RbBiCoF6 [P3] | hybrid DFT (HSE06) | calculated energy gap: 4.77 eV
Ca12P6N [#148] | r2SCAN+rVV10 | calculated energy gap: 0.00 eV
ordered Cs0.5K0.5Li2Sb [#25] | hybrid DFT (HSE06) | calculated energy gap: 1.33 eV
actinium bismuth chromium oxide (AcBiCr2O6) [#146] | hybrid DFT (HSE06) | calculated energy gap: 3.69 eV
Ba2MnTe3 [Pnma] | hybrid DFT (HSE06) | calculated energy gap: 2.03 eV
barium molybdenum fluoride (Ba2Mo2F11) [#145] | hybrid DFT (HSE06) | calculated energy gap: 1.62 eV
titanium rhodium aluminum nitride (Ti3RhAl2N) [#227] | DFT (r2SCAN) | calculated energy gap: 0.00 eV
CaNiPaS4 [P21/m] | hybrid DFT (HSE06) | calculated energy gap: 0.00 eV
rubidium indium oxide (RbInO) [#63] | hybrid DFT (HSE06) | calculated energy gap: 0.00 eV
Sn2O(CO3) [P212121] | DFT (r2SCAN) | calculated energy gap: 3.54 eV
cerium yttrium nitride (Ce5YN6) [#12] | DFT (r2SCAN) | calculated energy gap: 0.00 eV
Cs2LiFeH6 [P-3m1] | hybrid DFT (HSE06) | calculated energy gap: 3.46 eV
praseodymium copper silicide (PrCuSi) [#194] | hybrid DFT (HSE06) (remark: 4f levels left out) | calculated energy gap: 0.00 eV
bismuth cadmium selenide (Bi2CdSe4) [#12] | r2SCAN+rVV10 | calculated energy gap: 1.26 eV
FeSnSbO6 [#102] | hybrid DFT (HSE06) | calculated energy gap: 3.61 eV
double perovskite Sr2YMoO6 | hybrid DFT (HSE06) | calculated energy gap: 1.24 eV